Simulation summary

According to r2SCAN, Pd2InGa (P21/c) has a ρ of 9.59 g/cc, a ΔE vs. competing phases of 63 meV per atom, a crystal binding energy relative to isolated atoms of 3.91 eV/atom and a Fermi-level density of states of 0.34 per eV per atom.
According to r2SCAN, Mg3B2N4 (P4_2/mcm) has a ρ of 1.88 g/cc, a ΔE vs. competing phases of 142 meV per atom and a crystal binding energy relative to isolated atoms of 5.06 eV/atom.
At the r2SCAN level, Eu4H3Cl5 (P-42m) shows a ρ of 5.25 g/cc, a ΔE vs. competing phases of 65 meV per atom and a crystal binding energy relative to isolated atoms of 3.81 eV/atom.
According to r2SCAN+rVV10, Na2Zn(PO4)(OH) (P2_1/c) has a ρ of 3.21 g/cc, a ΔE vs. competing phases of -5 meV per atom and a crystal binding energy relative to isolated atoms of 4.52 eV/atom.